Computed values

rev-vdW-DF2 run on rock-salt InSe (Fm-3m), +2% uniaxial strain along [001] finished: DOS within ~0.2 eV of E_F = 0.480 states/eV per atom, Fermi-surface average of v_F = 8.512 10⁵ m/s, strain energy = 1.368 meV/atom, uniaxial stress (tension positive) = 0.542 GPa
BEEF-vdW run on TiPtGa (P63/mmc) finished: DOS within ~0.2 eV of E_F = 0.650 states/eV per atom
PBEsol run on ZnGeAs2 (R3m), fixed ZnSnAs2 cell (remark: doubtful) finished: electrical resistivity at 300 K = 66 μΩ cm
SevenNet-l3i5 (machine-learned potential) run on RbTaF6 (Fm-3m) finished: B_0 = 11 GPa
HISS run on Cu2InAuSn2 (P-4m2) finished: lowest zone-center optical phonon frequency (negative if imaginary) = 51.74 cm^-1
r²SCAN+SOC run on Rb3K2AgBi2 (R-3m) finished: average volume per atom = 41 Å³ per atom
PBEsol+DMFT run on Ti2AuAgAl2 (P-6m2) finished: maximum PM-phase persistent d-shell moment = 0.409 μ_B, highest instantaneous on-site magnetic moment of the d electrons = 1.717 μ_B, m*/m_band = 1.329
HSE12s run on ordered Sn0.5Ge1.5C (Cm), P = 8 GPa finished: DOS within ~0.2 eV of E_F = 0.232 states/eV per atom